Simulation summary

crystal	symmetry	system	method	remark	result	lab value
In3Ga3PAs5	R3	neutral arsenic-on-gallium antisite defect (As_Ga), supercell of 24 atoms	PBE+D4	-	calculated highest occupied to lowest unoccupied eigenvalue gap 0.000 eV	-
GeTi2O6	C2	(001) surface, 11.9 Å film	PBE	doubtful: it includes the strain energy of another functional's geometry	E_surf 1.4 J m-2	-
(0001) GdCl3 surface	P6_3/m	8.1 Å slab	LDA	-	max. atomic spin moment m_s 7.088 μ_B	-
AlCu	R-3m	-	PBEsol	-	heat of formation -0.1 eV/atom	AlCu (C2/m): formation enthalpy = -9.8 kcal/mol (298 K)
(0001) C40 CrSi2 surface	-	12.6 Å slab	HSE06	doubtful	EA 3.7 eV	-
SnGeSi	C2/m	(001) surface, 5.3 Å film, hydrogen-capped	HSE06	-	ionization potential 5.3 eV	-
ordered CdS0.5Te0.5	P-4m2	arsenic atom occupying a tellurium lattice site (As_Te), 1 out of 8	PBE+D3(BJ)	doubtful: it includes the strain energy of another functional's geometry	substitution energy 1.3 eV	-
Hf2ZrSeS5	-	sheet	PBEsol	doubtful: the cell and its end members may not have kept one structure	enthalpy of mixing from the two-dimensional end members Hf3SeS5 and Zr3SeS5 of the same structure type 0.399 meV/atom	-
(10-10) CaMgS2 surface	R-3m	6.7 Å slab	MACE-MPA-0 (machine-learned potential)	-	E_surf 0.9 J m-2	-
CdZnSSe	P3m1	neutral cadmium vacancy (V_Cd) (site 1 of 3), supercell of 36 atoms	PBE	doubtful	total spin moment m_s of the cell 0.238 μ_B; max. atomic spin moment m_s 0.048 μ_B	-
Ga4AlAs5	Cm	neutral As vacancy (site 1 of 5), 30-atom cell, from the pure elements	PBE+D3	doubtful: it includes the strain energy of another functional's geometry	defect formation enthalpy ΔH_f 3.4 eV	-
La2HfZrO7	Imma	-	MACE-MPA-0 (machine-learned potential)	-	heat of formation -3.7 eV/atom	-
HfZrCN	P4/mmm	-	PBEsol	-	calculated band-gap energy 0.0 eV	-
L12 TiNi3	-	-	r2SCAN	-	N(E) within ~0.2 eV of E_F 0.398 states/eV per atom; average v_F 2.136 10⁵ m/s	-
WP	-	(100) film, ~11 Å thick	LDA	-	N(E) within ~0.2 eV of E_F 0.477 states/eV per atom	-
SbGaSe2Te	R3m	sheet, 1L	PBE+D3(BJ)	doubtful	ionization potential 4.4 eV	-